First-principles data

crystal  case  theory  remark  XPS chemical shift ΔE<sub>b</sub> of the O 1s level relative to its mean in the defect-free film [eV]
amorphous InGaZnO4 of low density (5.53 g/cm³)  O atom (neighbours In at 2.08 Å (which has 5 O), In at 2.12 Å (5 O), In at 2.33 Å (6 O), In at 2.34 Å (6 O)), defect-free, quenched sample 1  HSE06 ΔSCF on r2SCAN geometries  not checked against measurements; a learned potential made the glass  0.05